We ran PET-OMat-S (machine-learned potential) on hcp cadmium (remark: doubtful: it relaxed to a cell whose proportions differ from the given one's by over 8%) and found that its softest optical mode frequency at q = 0 (negative if unstable) is 35.81 cm⁻¹.
We ran PET-MAD-S 1.6 (machine-learned potential) on VTaC (space group P3m1, No. 156) and found that its stiffness matrix element C44 is 77.37 GPa, its Poisson's ratio (Hill) is 0.275, its longitudinal sound velocity vl (polycrystalline) is 5.896 km/s, its speed of sound (shear waves, polycrystal) is 3.284 km/s and its elastic-constant Debye temperature TD is 470.8 K.